Crystal & System & Method & Remark & Result \\
\hline
gaseous (1,5-cyclooctadiene)(ethylcyclopentadienyl)iridium (Ir(EtCp)(cod)) & Ir atom (bonded to 9 C), isolated molecule & RPBE ΔSCF on r2SCAN+rVV10 geometries & its lab check passed, but lacked some of these elements; less sure for a transition metal in a compound & core-level Ir 4f7/2 binding-energy shift (relative to Ir bonded to 6 O in gaseous Ir(acac)3) -0.66 eV \\
Zr(NMe2)4 adsorbed on hydroxylated rutile SnO2(110), with 4.7 terminal OH and 4.7 bridging OH per nm² & coverage 0.78 per nm², intact & RPBE-D3//r2SCAN+rVV10 & not checked against measurements; the gap nearly closes, so it's sensitive to the cell and method; depends on the slab's thickness; at best metastable, as a reacted form is lower in r2SCAN+rVV10 & adsorption energy (negative if bound) -1.18 eV \\
PH3 on O-precovered W(110) (half monolayer, threefold hollows, 2×1 periodicity) & coverage 0.88 per nm², intact & rev-vdW-DF2 & not checked against measurements; at best metastable, as a reacted form is lower in r2SCAN+rVV10 & adsorption energy (negative if bound) -1.11 eV \\
silanol-terminated SiO2 (α-cristobalite, (101) face) with 4.9 single ≡Si–OH sites per nm² & I atom (in HHfI2S; bonded to Hf; one of 2 alike) of the adsorbed product of the step O-HfI3* + H2S → O-HfI2(SH)* + HI (earlier: HfI4 binds at O-H and loses I as HI), coverage 0.61 per nm² & HSE06 ΔSCF on r2SCAN+rVV10 geometries & its lab check passed, but had no case like this; the product may have lower forms & I 3d5/2 BE (vs. E_vac of the adsorbate-free surface, one-point calibration to experiment) 625.23 eV \\
a-Al2O3 with a surface OH coverage of 7.2 per nm² & reaction [C2H2N3]H* + MoCl5 → [C2H2N3]MoCl4* + HCl at a full inhibitor layer of 1,2,4-triazole (bound by triazole + OH* → C2H2N3* + H2O; 2.7 per nm²), 1.11 nm² cell, gas at 10 Pa & transition-state theory on HSE06-D3(BJ)//r2SCAN+rVV10 & not checked against measurements; one patch of a glass that a learned potential made; the slab has a lower form; with estimated vibrations & common logarithm of the net per-site reaction rate in s⁻¹ at 250 °C, competition from other reactions ignored -15.6; common logarithm of the net per-site reaction rate in s⁻¹ at 400 °C, competition from other reactions ignored -9.9; common logarithm of the net per-site reaction rate in s⁻¹ at 550 °C, competition from other reactions ignored -8.1 \\
Si(111) with a full monolayer of atomic H in atop positions & ordered monolayer of the alkyne C6H10 (Si-H* + R-C≡CH → Si-CH=CHR*, R = butyl), 3.13 molecules per nm², 2 per cell & BEEF-vdW on rev-vdW-DF2 geometries & not checked against measurements & energy change per molecule on reaction of the gas with the uncoated surface (negative if energy is released) -2.07 eV \\
gas-phase reaction [InH2(OH)]2 → 2 InH2(OH) & - & a collision-limit estimate on CCSD(T)//PBE0-D3(BJ) & not checked against measurements & upper-limit estimate of log10(k∞ / s⁻¹) at T = 200 °C -3.6; upper-limit estimate of log10(k∞ / s⁻¹) at T = 300 °C 0.2; upper-limit estimate of log10(k∞ / s⁻¹) at T = 400 °C 2.9 \\
Rh_6 on clean RuAl(110) & lowest form found, unreacted with the surface & DFT-PBEsol & the same calculation in r2SCAN+rVV10 missed its lab check; a larger cell may hold a lower, longer shape & energy gain per atom on clustering of isolated adatoms (positive if clustering is favorable) 0.45 eV; dissociation energy for loss of one atom as an isolated adatom 0.76 eV; formation energy per atom relative to the bulk metal 0.51 eV; cluster binding energy per atom with respect to atoms in vacuum (> 0 if bound) 6.16 eV; E_frag (4 + 2 atoms, fragments adsorbed) 1.16 eV; E_frag (3 + 3 atoms, fragments adsorbed) 0.54 eV \\